[ωB97M-V/SMD//B3LYP-D4 with 12 explicit outer waters] aqueous-phase ligand exchange between [Ru(OH)₄(H₂O)₂] and NH₃ yielding [Ru(NH₃)(OH)₄(H₂O)] + H₂O (remark: not checked against measurements, and ωB97M-V/SMD's mean absolute error on binding constants is 1.8 log units): base-10 logarithm of the equilibrium constant at 25 °C = 6.7, standard-state reaction Gibbs free energy (25 °C) = -38.1 kJ mol⁻¹
[r2SCAN-D4/SMD//B3LYP-D4 with no outer waters] aqueous-phase ligand exchange between [MoO₂(OH)₂(H₂O)] and C₂H₅NO₂ yielding [MoO₂(C₂H₄NO₂)(OH)(H₂O)] + H₂O, ligand, in any protonation state: glycinate (remark: not checked against measurements, and ωB97M-V/SMD's mean absolute error on binding constants is 8.1 log units): base-10 logarithm of the equilibrium constant at 25 °C = 2.4
[r2SCAN-D4/SMD//B3LYP-D4 with 12 explicit outer waters] aqueous-phase ligand exchange between [MoO(OH)₃(H₂O)] and NH₂OH yielding [MoO(NH₂OH)(OH)₃] + H₂O, ligand, in any protonation state: hydroxylamine (remark: not checked against measurements, and ωB97M-V/SMD's mean absolute error on binding constants is 1.8 log units): base-10 logarithm of the equilibrium constant at 25 °C = 3.8
[ωB97M-V/SMD//B3LYP-D4 with 12 explicit outer waters] aqueous-phase ligand exchange between [RuF₂(OH)₂(H₂O)₂] and HF yielding [RuF₃(OH)(H₂O)₂] + H₂O (remark: not checked against measurements, and ωB97M-V/SMD's mean absolute error on binding constants is 1.8 log units): base-10 logarithm of the equilibrium constant at 25 °C = -0.4, standard-state reaction Gibbs free energy (25 °C) = 2.3 kJ mol⁻¹
[r2SCAN-D4/SMD//B3LYP-D4 with 12 explicit outer waters] ligand-exchange equilibrium [VO₂(OH)₂]⁻ + C₄H₆O₆ ⇌ [VO₂(C₄H₄O₆)(H₂O)]⁻ + H₂O in water, ligand, in any protonation state: L-tartrate (remark: not checked against measurements, and ωB97M-V/SMD's mean absolute error on binding constants is 1.8 log units): base-10 logarithm of the equilibrium constant at 25 °C = 3.7
[DLPNO-CCSD(T)/CBS//B3LYP-D4 plus ωB97M-V/SMD solvation with no outer waters and a literature proton hydration energy] the aqueous equilibrium [Hf(OH)4(H2O)2] + Cl⁻ + H⁺ ⇌ [HfCl(OH)3(H2O)2] + H2O (remark: not checked against measurements, and ωB97M-V/SMD's mean absolute error on binding constants is 8.1 log units): base-10 logarithm of the equilibrium constant at 25 °C = 12.2
[ωB97M-V/C-PCM//B3LYP-D4 with no outer waters] reaction [TiO(OH)₄]²⁻ + HF ⇌ [TiOF(OH)₃]²⁻ + H₂O in aqueous solution (remark: not checked against measurements, and ωB97M-V/SMD's mean absolute error on binding constants is 8.1 log units): base-10 logarithm of the equilibrium constant at 25 °C = 14.3
[ωB97M-V/SMD//B3LYP-D4 with 12 explicit outer waters] the aqueous equilibrium [Zr(OH)4(H2O)2] + C3H4O4 ⇌ [Zr(C3H2O4)(OH)2(H2O)4], ligand, in any protonation state: malonate (remark: not checked against measurements, and ωB97M-V/SMD's mean absolute error on binding constants is 1.8 log units): base-10 logarithm of the equilibrium constant at 25 °C = 10.1, standard-state reaction Gibbs free energy (25 °C) = -57.4 kJ mol⁻¹
[PBE0-D3(BJ)/SMD//B3LYP-D4 with 12 explicit outer waters] ligand exchange [Pt(OH)₄(H₂O)₂] + Cl⁻ + H⁺ ⇌ [PtCl(OH)₃(H₂O)₂] + H₂O in water (remark: not checked against measurements, and ωB97M-V/SMD's mean absolute error on binding constants is 1.8 log units): base-10 logarithm of the equilibrium constant at 25 °C = 6.1
[PBE0-D3(BJ)/SMD//B3LYP-D4 with no outer waters] reaction [Hf(OH)₂(H₂O)₆]²⁺ + C₂H₈O₇P₂ ⇌ [Hf(C₂H₆O₇P₂)(H₂O)₆]²⁺ + 2 H₂O in aqueous solution, ligand, in any protonation state: 1-hydroxyethane-1,1-diphosphonate (remark: not checked against measurements, and ωB97M-V/SMD's mean absolute error on binding constants is 8.1 log units): base-10 logarithm of the equilibrium constant at 25 °C = 18.5
[DLPNO-CCSD(T)/CBS//B3LYP-D4 plus ωB97M-V/SMD solvation with no outer waters] [Ge(C₂H₄NO₂)(OH)₃(H₂O)](aq) + C₂H₅NO₂ ⇌ [Ge(C₂H₄NO₂)₂(OH)₂](aq) + 2 H₂O, ligand, in any protonation state: glycinate (remark: not checked against measurements, and ωB97M-V/SMD's mean absolute error on binding constants is 8.1 log units): base-10 logarithm of the equilibrium constant at 25 °C = 8.3
[DLPNO-CCSD(T)/CBS//B3LYP-D4 plus ωB97M-V/SMD solvation with no outer waters] the aqueous equilibrium [TaO(OH)3(H2O)2] + H2O2 ⇌ [Ta(O2)(OH)3(H2O)2] + H2O, ligand, in any protonation state: peroxide (remark: not checked against measurements, and ωB97M-V/SMD's mean absolute error on binding constants is 8.1 log units): base-10 logarithm of the equilibrium constant at 25 °C = 5.7